Calculated properties

1. adsorbate-free Ta(110), surface Ta atom (bonded to 10 Ta, and to 2 C and Mo of the adsorbate; level with the adsorbate-free surface's top heavy atom) beside the adsorbed product of the step Mo(CO)6 → Mo(CO)5* + CO*, 0.81 nm⁻² coverage: r2SCAN+rVV10 (remark: the product may have lower forms) shortest Ta–Ta bond length 2.75 Å, upper end of the Ta–Ta bond-length range 3.64 Å, substrate–adsorbate bond distance d(Ta–C) 2.11 Å, substrate–adsorbate bond distance d(Ta–Mo) 2.72 Å